Relaxed structures from a DFT study of these cases:
- Si(NCO)4 adsorbed on a full inhibitor layer of (dimethylamino)trimethylsilane (bound by SiMe3(NMe2) + H* → SiC3H9* + C2H7N; 2.8 per nm²) on amorphous SiO2 with 4.1 OH per nm²
- the reaction O-[C3H9Si]* + Si(NCO)4 → O-Si(NCO)3* + [C3H9Si]NCO at a full inhibitor layer of (dimethylamino)trimethylsilane (bound by SiMe3(NMe2) + H* → SiC3H9* + C2H7N; 2.8 per nm²) on amorphous SiO2 with 4.1 OH per nm²
- the reaction O-H* + Si(NCO)4 → O-Si(NCO)3* + HNCO at a full inhibitor layer of (dimethylamino)trimethylsilane (bound by SiMe3(NMe2) + H* → SiC3H9* + C2H7N; 2.8 per nm²) on amorphous SiO2 with 4.1 OH per nm²
- Si(NCO)4 adsorbed on a full inhibitor layer of (dimethylamino)trimethylsilane (bound by SiMe3(NMe2) + H* → SiC3H9* + C2H7N; 2.8 per nm²), less one molecule per cell, on amorphous SiO2 with 4.1 OH per nm²
- the reaction O-H* + Si(NCO)4 → O-Si(NCO)3* + HNCO at a full inhibitor layer of (dimethylamino)trimethylsilane (bound by SiMe3(NMe2) + H* → SiC3H9* + C2H7N; 2.8 per nm²), less one molecule per cell, on amorphous SiO2 with 4.1 OH per nm²
- the reaction O-[C3H9Si]* + Si(NCO)4 → O-Si(NCO)3* + [C3H9Si]NCO at a full inhibitor layer of (dimethylamino)trimethylsilane (bound by SiMe3(NMe2) + H* → SiC3H9* + C2H7N; 2.8 per nm²), less one molecule per cell, on amorphous SiO2 with 4.1 OH per nm²

They can include metastable forms and reference structures, such as a clean host or a free molecule. Learned potentials proposed many of the starting structures, and made any amorphous part.

A slab (C16H44N4O64Si34), relaxed in r2SCAN+rVV10 with the first 34 atoms held:
162
Lattice="12.0481 0 0 -0.1842 12.0409 0 0 0 30" pbc="T T F"
H 6.495 8.504 6
H 1.397 2.37 6.221
H 5.891 4.253 6.189
H 11.44 11.547 6.235
O 0.269 11.591 6.618
O 0.771 2.226 6.933
O 8.161 3.645 7.092
H 10.633 4.226 7.212
Si 6.606 3.958 7.436
Si 6.571 8.685 7.449
Si 0.771 0.764 7.654
O 7.192 10.182 7.744
H 2.94 4.14 7.884
Si 9.444 3.98 8.027
O 5.941 2.668 8.148
O 7.549 7.546 8.092
O 5.076 8.57 8.086
O 2.237 0.405 8.21
O 6.488 5.182 8.481
O 9.145 0.083 8.704
O 11.695 0.874 8.784
O 9.067 5.368 8.81
O 3.884 10.753 8.875
O 9.703 2.679 8.951
Si 7.654 6.183 8.968
Si 7.948 10.878 9.001
Si 3.326 0.06 9.346
Si 10.2 1.178 9.301
Si 4.285 9.267 9.312
O 8.806 9.659 9.647
O 2.968 8.441 9.835
O 6.863 11.426 10.101
O 5.329 9.28 10.562
O 2.308 11.819 10.685
Si 3.006 4.3 9.326
O 3.002 5.895 9.462
O 4.467 1.165 9.663
Si 5.352 2.521 9.653
O 4.372 3.749 9.988
O 1.796 3.587 10.137
O 7.3 6.465 10.513
Si 2.841 7.021 10.578
O 6.544 2.646 10.746
O 10.337 1.112 10.91
Si 9.208 9.496 11.217
O 1.396 6.77 11.284
O 10.677 10.052 11.525
O 11.747 3.277 11.56
O 4.13 7.029 11.581
Si 1.316 3.311 11.662
O 9.018 7.978 11.711
Si 7.109 11.488 11.718
O 9.035 3.196 11.756
Si 10.448 2.388 11.92
Si 7.681 7.09 11.942
Si 4.978 8.391 11.909
Si 7.591 2.474 11.961
Si 2.006 0.291 12.133
O 7.897 0.892 12.063
O 8.193 10.378 12.097
O 1.989 1.925 12.211
O 0.314 11.855 12.384
O 6.411 7.953 12.526
O 1.752 4.563 12.629
Si 1.189 6.093 12.756
O 3.996 9.265 12.838
Si 11.373 10.676 12.847
O 5.906 11.238 12.777
O 8.008 5.953 13.024
O 2.746 11.613 13.26
O 10.69 1.902 13.431
O 7.014 2.883 13.419
O 11.76 6.02 13.427
O 0.188 9.427 13.419
O 1.929 7.205 13.694
Si 3.376 10.27 13.934
O 10.323 11.368 13.893
Si 1.127 8.484 14.344
Si 5.927 11.341 14.421
Si 10.176 0.821 14.513
H 4.177 3.304 14.65
Si 8.408 6.037 14.598
H 5.02 4.854 14.72
O 6.044 0.865 14.806
O 8.618 1.184 14.8
Si 7.209 1.979 14.767
H 1.57 2.093 14.844
O 9.741 6.954 14.769
O 2.316 9.448 14.847
Si 11.279 6.498 14.927
H 6.476 7.146 14.995
O 4.535 10.712 14.953
O 7.153 10.591 15.126
O 8.806 4.6 15.19
C 4.473 4.119 15.316
H 1.024 11.312 15.345
O 7.2 6.701 15.447
O 0.121 7.796 15.41
O 4.497 7.507 15.457
H 8.127 4.097 15.674
H 3.555 4.594 15.672
H 0.754 3.343 15.776
O 10.908 0.991 15.927
C 1.311 2.408 15.859
O 11.485 5.342 16.019
O 6.961 2.925 16.062
H 9.517 8.859 16.095
H 10.112 10.514 16.237
H 2.248 2.608 16.38
C 3.873 7.697 16.422
C 0.964 11.478 16.419
Si 0.329 1.069 16.692
Si 5.515 3.497 16.727
C 9.428 9.783 16.665
Si 7.692 10.405 16.702
H 0.401 10.644 16.846
H 1.985 11.44 16.807
H 4.414 1.28 17.018
H 6.65 8.192 17.155
H 8.554 0.687 17.325
H 10.081 2.952 17.306
H 6.532 5.646 17.432
N 3.18 7.846 17.389
H 5.519 9.535 17.41
H 6.822 0.443 17.582
Si 11.133 5.204 17.642
C 6.549 9.202 17.551
C 7.617 12.008 17.648
C 4.672 2.124 17.663
H 9.744 9.591 17.693
H 8.918 4.181 17.791
H 9.334 6.902 17.813
C 5.968 4.848 17.918
H 10.927 7.649 17.908
C 9.933 3.816 17.955
H 3.75 2.506 18.112
H 1.257 4.083 18.141
C 10.341 6.785 18.222
H 5.05 5.284 18.323
H 1.365 5.839 18.251
C 0.088 1.294 18.523
H 5.299 1.763 18.48
C 0.735 4.976 18.486
H 6.757 9.175 18.625
H 7.794 11.788 18.705
H 11.877 2.302 18.835
H 6.544 4.463 18.762
H 11.36 0.614 18.884
Si 2.83 8.531 18.89
H 1.021 1.018 19.026
H 9.992 3.477 18.993
N 1.154 8.676 19.014
N 3.511 10.066 19.063
H 10.26 6.803 19.312
C 0.229 9.33 19.417
H 0.633 4.91 19.573
C 4.365 10.756 19.556
O 11.339 9.915 19.781
O 5.161 11.474 20.006
N 3.408 7.516 20.114
C 3.517 6.383 20.507
O 3.657 5.314 20.943

A slab (C16H44N4O64Si34), relaxed in r2SCAN+rVV10 with the first 34 atoms held:
162
Lattice="12.0481 0 0 -0.1842 12.0409 0 0 0 30" pbc="T T F"
H 6.495 8.504 6
H 1.397 2.37 6.221
H 5.891 4.253 6.189
H 11.44 11.547 6.236
O 0.269 11.591 6.618
O 0.771 2.226 6.933
O 8.161 3.645 7.092
H 10.633 4.226 7.212
Si 6.606 3.958 7.436
Si 6.571 8.685 7.449
Si 0.771 0.764 7.654
O 7.192 10.182 7.744
H 2.94 4.14 7.884
Si 9.444 3.98 8.027
O 5.941 2.668 8.148
O 7.549 7.546 8.092
O 5.076 8.57 8.086
O 2.237 0.405 8.21
O 6.488 5.182 8.481
O 9.145 0.083 8.704
O 11.695 0.874 8.784
O 9.067 5.368 8.81
O 3.884 10.753 8.875
O 9.703 2.679 8.951
Si 7.654 6.183 8.968
Si 7.948 10.878 9.001
Si 3.326 0.06 9.346
Si 10.2 1.178 9.301
Si 4.285 9.267 9.312
O 8.806 9.659 9.647
O 2.968 8.441 9.835
O 6.863 11.426 10.101
O 5.329 9.28 10.562
O 2.308 11.819 10.685
Si 3.009 4.3 9.327
O 3.029 5.897 9.448
O 4.471 1.162 9.662
Si 5.356 2.518 9.657
O 4.372 3.742 9.99
O 1.794 3.607 10.148
O 7.304 6.457 10.517
Si 2.853 7.016 10.567
O 6.546 2.645 10.755
O 10.336 1.103 10.909
Si 9.21 9.495 11.215
O 1.406 6.759 11.26
O 10.679 10.06 11.51
O 11.748 3.261 11.574
O 4.14 7.028 11.573
Si 1.317 3.317 11.672
O 9.024 7.976 11.706
Si 7.108 11.483 11.719
O 9.043 3.185 11.763
Si 10.452 2.369 11.932
Si 7.693 7.08 11.944
Si 4.982 8.39 11.91
Si 7.596 2.47 11.971
Si 2.006 0.298 12.129
O 7.893 0.886 12.07
O 8.193 10.373 12.097
O 1.997 1.93 12.209
O 0.314 11.862 12.386
O 6.42 7.953 12.524
O 1.739 4.572 12.641
Si 1.188 6.11 12.741
Si 11.381 10.669 12.834
O 5.905 11.226 12.776
O 4.008 9.241 12.873
O 8.022 5.959 13.043
O 2.761 11.606 13.233
O 10.687 1.869 13.44
O 7.041 2.883 13.437
O 11.744 6.073 13.376
O 0.2 9.415 13.381
O 1.941 7.224 13.668
Si 3.369 10.274 13.939
O 10.329 11.331 13.901
Si 1.138 8.492 14.33
Si 5.921 11.335 14.42
Si 10.18 0.783 14.525
Si 8.357 6.139 14.631
H 6.62 7.525 14.744
O 6.056 0.858 14.803
O 8.627 1.162 14.814
Si 7.225 1.968 14.78
H 4.129 3.059 14.76
H 4.823 4.689 14.77
O 9.743 6.98 14.771
Si 11.278 6.518 14.892
O 2.285 9.495 14.86
H 1.916 0.871 14.999
O 4.522 10.73 14.955
O 7.122 10.552 15.137
O 7.123 6.943 15.324
C 4.373 3.913 15.397
O 8.666 4.767 15.386
O 0.128 7.806 15.389
H 1.356 2.44 15.567
H 7.972 4.177 15.735
H 3.435 4.315 15.788
O 10.918 0.938 15.936
C 1.643 1.436 15.892
O 11.545 5.337 15.94
H 0.016 10.369 15.865
O 6.968 2.907 16.075
H 9.778 9.612 16.104
O 3.624 7.143 16.359
H 2.544 1.52 16.501
H 8.844 8.251 16.71
Si 0.248 0.598 16.792
Si 5.522 3.439 16.779
Si 7.491 10.298 16.756
C 0.256 10.796 16.837
C 9.047 9.31 16.856
H 5.899 8.426 17.004
H 1.266 10.483 17.104
H 8.801 0.404 17.338
H 4.674 1.153 17.274
H 6.35 5.729 17.257
C 3.193 7.747 17.255
H 1.525 3.649 17.447
H 7.052 0.542 17.544
H 10.186 3.099 17.466
C 6.074 9.365 17.53
H 5.153 9.952 17.517
H 11.601 10.358 17.546
Si 11.584 5.151 17.588
C 7.719 11.911 17.656
C 4.838 2.072 17.842
C 5.975 4.89 17.845
H 1.984 5.315 17.778
H 9.494 9.445 17.844
H 9.259 4.517 17.941
C 1.249 4.539 18.013
C 10.211 4.001 18.081
H 0.006 7.541 18.081
N 2.703 8.393 18.144
H 3.88 2.384 18.269
H 10.334 7.197 18.258
H 5.089 5.232 18.389
C 11.335 6.798 18.433
C 0.056 1.163 18.553
H 6.728 4.612 18.587
H 6.32 9.123 18.569
H 5.507 1.843 18.674
H 0.057 2.24 18.691
H 7.817 11.691 18.723
H 11.178 0.767 18.977
H 0.887 0.753 19.137
H 10.287 3.704 19.129
H 1.336 4.3 19.076
H 11.45 6.675 19.516
Si 2.537 8.699 19.795
N 1.124 9.578 20.058
C -0.064 9.749 20.067
O 10.842 9.972 20.102
C 4.581 10.539 20.292
O 5.334 11.426 20.272
N 3.836 9.601 20.373
N 2.512 7.247 20.659
C 1.912 6.295 21.077
O 1.382 5.353 21.51

A slab (C16H44N4O64Si34), relaxed in r2SCAN+rVV10 with the first 34 atoms held:
162
Lattice="12.0481 0 0 -0.1842 12.0409 0 0 0 30" pbc="T T F"
H 6.495 8.504 6
H 1.397 2.37 6.221
H 5.891 4.253 6.189
H 11.44 11.547 6.235
O 0.269 11.591 6.618
O 0.771 2.226 6.933
O 8.161 3.645 7.092
H 10.633 4.226 7.212
Si 6.606 3.958 7.436
Si 6.571 8.685 7.449
Si 0.771 0.764 7.654
O 7.192 10.182 7.744
H 2.94 4.14 7.884
Si 9.444 3.98 8.027
O 5.941 2.668 8.148
O 7.549 7.546 8.092
O 5.076 8.57 8.086
O 2.237 0.405 8.21
O 6.488 5.182 8.481
O 9.145 0.083 8.704
O 11.695 0.874 8.784
O 9.067 5.368 8.81
O 3.884 10.753 8.875
O 9.703 2.679 8.951
Si 7.654 6.183 8.968
Si 7.948 10.878 9.001
Si 3.326 0.06 9.346
Si 10.2 1.178 9.301
Si 4.285 9.267 9.312
O 8.806 9.659 9.647
O 2.968 8.441 9.835
O 6.863 11.426 10.101
O 5.329 9.28 10.562
O 2.308 11.819 10.685
Si 3.008 4.299 9.328
O 3.018 5.895 9.457
O 4.471 1.163 9.664
Si 5.357 2.518 9.657
O 4.372 3.742 9.991
O 1.794 3.598 10.145
O 7.298 6.469 10.513
Si 2.852 7.02 10.573
O 6.55 2.645 10.752
O 10.339 1.107 10.91
Si 9.21 9.488 11.213
O 1.408 6.769 11.277
O 10.687 10.044 11.49
O 11.75 3.267 11.579
O 4.138 7.03 11.58
Si 1.319 3.315 11.671
O 9.02 7.972 11.715
Si 7.109 11.48 11.718
O 9.045 3.182 11.781
Si 10.457 2.369 11.938
Si 7.68 7.088 11.945
Si 4.977 8.396 11.915
Si 7.595 2.466 11.971
Si 2.008 0.297 12.131
O 7.897 0.882 12.067
O 8.198 10.372 12.095
O 1.998 1.929 12.213
O 0.316 11.857 12.371
O 6.412 7.957 12.529
O 1.755 4.569 12.638
Si 1.199 6.103 12.75
O 3.986 9.259 12.85
Si 11.387 10.66 12.81
O 5.904 11.227 12.776
O 8 5.942 13.021
O 2.752 11.618 13.255
O 10.71 1.863 13.443
O 7.019 2.865 13.433
O 11.756 6.046 13.387
O 0.211 9.411 13.365
O 1.94 7.21 13.696
Si 3.365 10.275 13.94
O 10.322 11.319 13.861
Si 1.13 8.491 14.33
Si 5.925 11.328 14.42
Si 10.193 0.763 14.509
Si 8.41 5.991 14.594
O 6.061 0.848 14.818
O 8.64 1.152 14.798
Si 7.234 1.955 14.774
H 4.125 3.124 14.836
O 9.738 6.912 14.776
H 4.857 4.733 14.869
Si 11.289 6.495 14.901
O 2.283 9.489 14.862
H 6.461 7.051 15.002
O 4.529 10.712 14.956
H 1.916 1.13 15.092
O 8.826 4.543 15.148
O 7.145 10.561 15.117
O 0.102 7.815 15.379
C 4.41 3.952 15.49
O 7.2 6.638 15.46
O 4.451 7.44 15.464
H 1.222 2.639 15.687
H 8.177 4.057 15.688
O 10.932 0.852 15.923
H 3.488 4.354 15.923
C 1.581 1.652 15.993
O 11.57 5.331 15.965
O 7.008 2.887 16.084
H 10.037 10.216 16.054
H 0.2 10.347 16.139
H 9.33 8.615 16.185
C 3.928 7.551 16.498
H 2.457 1.786 16.628
C 9.351 9.605 16.637
Si 7.671 10.353 16.691
Si 5.58 3.397 16.827
Si 0.246 0.684 16.854
C 0.52 10.923 17.004
H 1.602 10.8 17.092
H 4.65 1.12 17.231
H 6.523 8.216 17.204
H 8.693 0.59 17.297
H 10.019 3.104 17.36
H 5.447 9.624 17.445
H 6.475 5.627 17.455
N 3.33 7.626 17.538
H 6.956 0.459 17.581
Si 11.388 5.185 17.612
C 6.462 9.242 17.57
H 9.754 9.515 17.648
C 7.717 11.961 17.633
C 4.861 2.006 17.834
H 1.358 3.738 17.751
H 9.053 4.513 17.804
H 0.047 10.471 17.88
C 10 4 17.983
C 6.031 4.78 17.98
H 1.739 5.434 18.043
H 9.931 7.139 17.966
H 11.624 7.623 18.108
C 1.01 4.645 18.247
H 3.922 2.335 18.29
C 10.91 6.831 18.341
H 5.121 5.122 18.483
C 11.911 1.263 18.577
H 6.697 9.246 18.638
H 5.528 1.722 18.651
H 11.798 2.336 18.683
H 7.901 11.728 18.687
H 6.727 4.443 18.752
H 10.986 0.79 18.919
H 10.014 3.694 19.032
Si 3.349 8.16 19.145
H 0.666 0.941 19.244
N 3.473 9.841 19.191
H 0.998 4.455 19.323
H 10.82 6.746 19.428
C 3.077 10.939 19.466
O 2.747 12.029 19.713
N 1.9 7.694 19.869
N 4.625 7.464 20.002
C 5.8 7.278 20.181
O 6.918 7.064 20.414
C 1.309 7.003 20.654
O 0.683 6.366 21.398

A slab (C12H44O60Si33), relaxed in r2SCAN+rVV10 with the first 34 atoms held:
149
Lattice="12.0481 0 0 -0.1842 12.0409 0 0 0 27.5" pbc="T T F"
H 6.495 8.504 6
H 1.397 2.37 6.221
H 5.891 4.253 6.189
H 11.44 11.547 6.235
O 0.269 11.591 6.618
O 0.771 2.226 6.933
O 8.161 3.645 7.092
H 10.633 4.226 7.212
Si 6.606 3.958 7.436
Si 6.571 8.685 7.449
Si 0.771 0.764 7.654
O 7.192 10.182 7.743
H 2.94 4.14 7.884
Si 9.444 3.98 8.027
O 5.941 2.668 8.148
O 7.549 7.546 8.092
O 5.076 8.57 8.086
O 2.237 0.405 8.21
O 6.488 5.182 8.481
O 9.145 0.083 8.704
O 11.695 0.874 8.784
O 9.067 5.368 8.81
O 3.884 10.753 8.875
O 9.703 2.679 8.951
Si 7.654 6.183 8.968
Si 7.948 10.878 9
Si 3.326 0.06 9.347
Si 10.2 1.178 9.301
Si 4.285 9.267 9.312
O 8.806 9.659 9.647
O 2.968 8.441 9.835
O 6.863 11.426 10.101
O 5.329 9.28 10.562
O 2.308 11.819 10.685
Si 3.005 4.301 9.327
O 3.004 5.896 9.463
O 4.468 1.165 9.662
Si 5.351 2.521 9.654
O 4.371 3.749 9.987
O 1.796 3.59 10.141
O 7.299 6.454 10.516
Si 2.841 7.021 10.579
O 6.542 2.648 10.749
O 10.332 1.102 10.909
Si 9.212 9.498 11.218
O 1.396 6.772 11.284
O 10.682 10.044 11.54
O 11.746 3.26 11.559
O 4.133 7.031 11.579
O 9.041 3.196 11.74
Si 1.314 3.308 11.665
O 9.019 7.976 11.699
Si 7.11 11.49 11.718
Si 10.446 2.377 11.919
Si 7.689 7.085 11.938
Si 4.981 8.392 11.909
Si 7.597 2.479 11.958
Si 2 0.287 12.133
O 7.893 0.895 12.068
O 8.196 10.381 12.097
O 1.993 1.923 12.209
O 0.303 11.864 12.38
O 6.421 7.961 12.519
O 1.731 4.565 12.634
Si 1.175 6.099 12.757
O 5.905 11.238 12.773
O 4.017 9.251 12.867
Si 11.381 10.673 12.859
O 8.018 5.973 13.046
O 2.731 11.589 13.255
O 10.671 1.895 13.433
O 7.046 2.905 13.422
O 11.738 6.051 13.415
O 0.221 9.438 13.424
O 1.931 7.198 13.694
Si 3.373 10.263 13.949
O 10.328 11.36 13.91
Si 1.146 8.48 14.357
Si 5.916 11.359 14.416
Si 10.172 0.813 14.525
H 4.208 3.505 14.602
Si 8.348 6.196 14.629
H 1.52 2.104 14.742
H 5.102 5.024 14.741
O 6.04 0.887 14.783
O 8.615 1.181 14.817
Si 7.213 1.99 14.766
O 9.732 7.042 14.758
H 6.686 7.674 14.765
Si 11.254 6.535 14.916
O 2.34 9.425 14.872
O 4.524 10.745 14.954
O 7.123 10.592 15.139
C 4.527 4.282 15.302
O 7.122 7.013 15.314
H 0.999 11.3 15.326
O 8.645 4.833 15.403
O 0.122 7.807 15.412
H 0.723 3.364 15.679
H 7.956 4.213 15.703
H 3.625 4.776 15.674
C 1.294 2.436 15.759
O 10.911 0.999 15.932
O 6.95 2.946 16.048
O 11.433 5.365 15.994
H 2.248 2.66 16.239
H 9.436 8.889 16.204
H 9.982 10.553 16.403
C 0.988 11.511 16.393
Si 0.356 1.103 16.65
Si 5.529 3.589 16.706
H 2.026 11.492 16.734
C 9.299 9.797 16.791
Si 7.553 10.406 16.753
H 0.456 10.692 16.885
H 4.347 1.416 16.974
H 6.386 8.239 17.147
H 8.406 0.702 17.356
H 10.103 3.005 17.355
H 6.655 5.688 17.396
H 5.321 9.619 17.456
H 6.665 0.463 17.557
C 4.614 2.253 17.623
Si 11.193 5.241 17.639
C 6.343 9.245 17.564
C 7.457 12.03 17.666
H 9.591 9.585 17.823
H 8.973 4.254 17.855
C 6.073 4.91 17.892
H 9.495 7.03 17.878
H 3.693 2.665 18.044
C 9.983 3.874 18.004
H 1.339 4.1 17.974
H 11.123 7.689 18.071
H 1.461 5.848 18.18
H 5.196 5.391 18.335
C 10.485 6.832 18.295
C 0.835 4.975 18.385
C 0.162 1.362 18.483
H 5.207 1.869 18.456
H 6.56 9.177 18.634
H 6.668 4.49 18.706
H 7.6 11.829 18.732
H 11.946 2.371 18.783
H 11.448 0.681 18.872
H 1.108 1.103 18.967
H 10.064 3.541 19.041
H 10.376 6.768 19.382
H 0.779 4.853 19.47

A slab (C12H44O60Si33), relaxed in r2SCAN+rVV10 with the first 34 atoms held:
149
Lattice="12.0481 0 0 -0.1842 12.0409 0 0 0 27.5" pbc="T T F"
H 6.495 8.504 6
H 1.397 2.37 6.221
H 5.891 4.253 6.189
H 11.44 11.547 6.235
O 0.269 11.591 6.618
O 0.771 2.226 6.933
O 8.161 3.645 7.092
H 10.633 4.226 7.212
Si 6.606 3.958 7.436
Si 6.571 8.685 7.449
Si 0.771 0.764 7.654
O 7.192 10.182 7.743
H 2.94 4.14 7.884
Si 9.444 3.98 8.027
O 5.941 2.668 8.148
O 7.549 7.546 8.092
O 5.076 8.57 8.086
O 2.237 0.405 8.21
O 6.488 5.182 8.481
O 9.145 0.083 8.704
O 11.695 0.874 8.784
O 9.067 5.368 8.81
O 3.884 10.753 8.875
O 9.703 2.679 8.951
Si 7.654 6.183 8.968
Si 7.948 10.878 9
Si 3.326 0.06 9.347
Si 10.2 1.178 9.301
Si 4.285 9.267 9.312
O 8.806 9.659 9.647
O 2.968 8.441 9.835
O 6.863 11.426 10.101
O 5.329 9.28 10.562
O 2.308 11.819 10.685
Si 3.008 4.304 9.329
O 3.013 5.898 9.474
O 4.469 1.164 9.661
Si 5.356 2.517 9.657
O 4.371 3.742 9.99
O 1.789 3.61 10.147
O 7.331 6.462 10.522
Si 2.848 7.027 10.587
O 6.549 2.638 10.752
O 10.347 1.093 10.907
Si 9.196 9.498 11.219
O 1.405 6.779 11.301
O 10.669 10.073 11.479
O 11.755 3.263 11.598
O 4.13 7.043 11.595
O 9.056 3.186 11.749
Si 1.329 3.325 11.676
O 9.036 7.983 11.732
Si 7.105 11.502 11.712
Si 10.458 2.357 11.917
Si 4.997 8.395 11.923
Si 7.602 2.472 11.968
Si 7.708 7.076 11.964
Si 2.001 0.311 12.124
O 7.928 0.893 12.066
O 8.166 10.37 12.095
O 2.018 1.945 12.209
O 0.29 11.92 12.349
O 6.43 7.935 12.518
O 1.756 4.578 12.646
O 5.862 11.313 12.731
Si 1.204 6.112 12.776
Si 11.379 10.703 12.785
O 4.031 9.266 12.881
O 8.075 5.926 13.018
O 2.726 11.619 13.246
O 0.259 9.48 13.308
O 7.044 2.903 13.425
O 10.666 1.895 13.451
O 11.773 6.024 13.456
O 1.924 7.24 13.714
O 10.292 11.34 13.825
Si 3.38 10.301 13.94
H 10.063 3.852 14.16
Si 1.132 8.553 14.307
Si 5.911 11.404 14.377
Si 10.156 0.763 14.509
Si 8.644 5.632 14.505
H 4.091 3.262 14.725
O 9.309 4.159 14.671
O 6.076 0.913 14.803
O 8.625 1.184 14.849
Si 7.243 2.035 14.803
H 4.86 4.843 14.933
O 9.747 6.776 14.881
O 2.301 9.511 14.862
O 4.522 10.801 14.944
Si 11.341 6.54 14.964
O 7.135 10.578 14.991
H 1.643 1.689 15.075
O 0.045 7.944 15.335
C 4.353 4.03 15.459
O 7.456 5.676 15.592
H 0.848 3.091 15.796
O 10.931 0.817 15.896
H 3.417 4.426 15.864
H 9.543 8.889 15.946
C 1.334 2.139 16.024
H 7.321 4.79 15.965
O 6.93 2.965 16.093
O 11.772 5.481 16.094
H 6.514 7.763 16.177
H 1.25 10.97 16.208
Si 7.435 10.042 16.544
H 9.854 10.528 16.532
H 2.244 2.349 16.585
C 9.235 9.64 16.672
Si 5.443 3.357 16.807
H 5.292 8.867 16.831
Si 0.188 0.959 16.893
C 6.344 8.577 16.884
H 4.43 1.08 16.989
C 0.815 11.349 17.13
H 7.735 0.295 17.511
H 0.111 10.601 17.503
H 9.736 3.988 17.631
C 4.693 1.891 17.671
H 6.1 5.607 17.678
H 9.434 9.252 17.675
C 7.022 11.407 17.743
H 5.951 11.613 17.744
Si 11.659 5.557 17.761
H 9.216 5.64 17.923
H 11.094 7.981 17.885
H 6.533 8.184 17.887
H 1.629 11.431 17.857
C 5.826 4.64 18.101
H 1.98 5.085 18.143
H 0.767 7.718 18.136
H 3.785 2.217 18.186
H 1.079 3.568 18.192
C 9.971 4.895 18.192
H 5.373 1.503 18.431
C 11.822 7.316 18.35
C 11.567 1.491 18.548
H 11.026 2.434 18.518
C 1.049 4.617 18.475
H 6.642 4.305 18.748
H 4.946 4.788 18.732
H 7.299 11.11 18.759
H 10.871 0.719 18.89
H 0.31 1.574 19.298
H 9.863 4.683 19.258
H 11.669 7.353 19.433
H 1.023 4.672 19.567

A slab (C16H44N4O64Si34), relaxed in r2SCAN+rVV10 with the first 34 atoms held:
162
Lattice="12.0481 0 0 -0.1842 12.0409 0 0 0 30" pbc="T T F"
H 6.495 8.504 6
H 1.397 2.37 6.221
H 5.891 4.253 6.189
H 11.44 11.547 6.235
O 0.269 11.591 6.618
O 0.771 2.226 6.933
O 8.161 3.645 7.092
H 10.633 4.226 7.212
Si 6.606 3.958 7.436
Si 6.571 8.685 7.449
Si 0.771 0.764 7.654
O 7.192 10.182 7.744
H 2.94 4.14 7.884
Si 9.444 3.98 8.027
O 5.941 2.668 8.148
O 7.549 7.546 8.092
O 5.076 8.57 8.086
O 2.237 0.405 8.21
O 6.488 5.182 8.481
O 9.145 0.083 8.704
O 11.695 0.874 8.784
O 9.067 5.368 8.81
O 3.884 10.753 8.875
O 9.703 2.679 8.951
Si 7.654 6.183 8.968
Si 7.948 10.878 9.001
Si 3.326 0.06 9.346
Si 10.2 1.178 9.301
Si 4.285 9.267 9.312
O 8.806 9.659 9.647
O 2.968 8.441 9.835
O 6.863 11.426 10.101
O 5.329 9.28 10.562
O 2.308 11.819 10.685
Si 2.987 4.321 9.329
O 2.96 5.91 9.503
O 4.462 1.172 9.663
Si 5.34 2.532 9.651
O 4.354 3.758 9.979
O 1.768 3.617 10.136
O 7.371 6.444 10.546
Si 2.823 7.042 10.622
O 6.532 2.677 10.744
O 10.34 1.117 10.912
Si 9.247 9.506 11.202
O 1.393 6.796 11.38
O 10.731 10.067 11.432
O 11.747 3.307 11.592
O 4.126 7.047 11.606
O 9.032 3.209 11.735
Si 1.324 3.354 11.672
O 9.05 8 11.746
Si 7.135 11.485 11.703
Si 10.447 2.401 11.901
Si 4.969 8.419 11.927
Si 7.572 2.502 11.964
Si 7.706 7.115 11.979
Si 2.027 0.338 12.124
O 7.85 0.914 12.075
O 8.274 10.431 12.076
O 2.012 1.969 12.19
O 0.327 11.92 12.373
O 6.431 7.991 12.492
O 1.786 4.589 12.65
O 5.933 11.108 12.707
O 3.919 9.313 12.776
Si 11.387 10.716 12.765
Si 1.238 6.119 12.871
O 8.025 6.036 13.145
O 0.206 9.474 13.338
O 2.79 11.709 13.256
O 10.641 1.962 13.441
O 7.038 2.971 13.419
O 11.892 5.932 13.712
O 10.268 11.386 13.748
O 1.947 7.299 13.754
Si 3.384 10.336 13.904
H 9.801 3.797 14.202
Si 1.132 8.604 14.34
Si 5.96 11.324 14.335
Si 10.128 0.794 14.457
O 6.047 0.867 14.525
Si 8.656 5.732 14.6
Si 7.174 2.003 14.742
H 4.115 3.556 14.667
O 8.6 1.222 14.791
H 1.528 1.911 14.831
O 9.178 4.217 14.804
O 2.273 9.62 14.845
H 5.888 6.992 14.938
N 4.977 7.43 14.884
O 4.59 10.689 14.897
O 9.833 6.78 14.971
O 7.21 10.685 15.098
Si 11.424 6.558 15.177
H 5.021 4.863 15.409
O 0.095 8 15.413
H 0.543 3.242 15.458
C 4.334 4.045 15.622
C 1.165 2.389 15.744
O 7.504 5.96 15.742
O 10.91 0.81 15.837
H 3.786 0.938 15.762
C 4.143 7.344 15.753
H 3.4 4.463 15.995
H 10.04 10.43 16.037
O 6.718 2.725 16.105
H 9.4 8.796 16.144
H 2.033 2.78 16.269
H 1.423 11.246 16.392
O 11.767 5.666 16.473
O 3.258 7.348 16.513
C 9.385 9.777 16.614
C 4.218 1.192 16.727
Si 5.159 2.802 16.737
Si 7.691 10.522 16.691
Si 0.165 1.205 16.771
H 6.187 8.575 16.993
H 4.825 0.348 17.058
C 0.85 11.667 17.22
H 8.755 0.749 17.299
H 3.404 1.292 17.45
Si 7.516 5.915 17.358
C 6.359 9.512 17.517
H 5.418 10.07 17.49
H 0.113 10.92 17.528
C 7.977 0.072 17.649
H 9.821 9.7 17.613
H 7.036 0.622 17.68
H 2.677 5.372 17.708
H 1.327 8.226 17.713
N 5.911 6.164 17.84
N 8.145 4.464 17.92
H 10.977 2.919 18.007
Si 0.283 5.97 18.037
N 8.494 7.141 17.992
H 1.702 3.949 18.126
H 1.54 11.806 18.056
H 11.673 8.359 18.153
C 11.52 2.014 18.288
C 1.85 5.012 18.317
C 0.541 7.791 18.327
C 5.212 3.151 18.573
H 6.585 9.302 18.565
C 8.279 3.579 18.718
C 5.192 6.587 18.71
H 8.032 11.842 18.683
H 10.819 1.349 18.799
H 4.177 3.297 18.897
H 5.783 4 18.928
H 0.247 2.292 19.005
H 10.078 5.438 18.982
C 8.84 7.771 18.953
H 5.58 2.257 19.084
C 11.106 5.394 19.326
H 2.137 5.128 19.367
H 0.816 7.924 19.377
O 8.442 2.71 19.474
O 4.453 6.976 19.516
H 11.3 4.377 19.665
O 9.213 8.422 19.845
H 11.193 6.053 20.194
